Computed values

SrIrAl2 (Cmcm) by r²SCAN => electric field gradient V_zz at Sr -9.70 ×10²¹ V/m², asymmetry parameter η of the Sr EFG tensor 0.61, magnitude of the Sr quadrupole coupling constant 71.5 MHz, highest nuclear quadrupole resonance frequency of strontium 11.6 MHz, electric field gradient V_zz at Al 4.07 ×10²¹ V/m², asymmetry parameter η of the Al EFG tensor 0.01